We ran RPBE//r2SCAN+rVV10 on GaN(10-10) with one NH2 on each top Ga and one H on each top N, after adsorption of 6.1 HCl per nm² (0.99 nm² cell) and found that its shift of the vacuum level from the unmodified surface (against the potential deep in the slab) is 1.11 eV.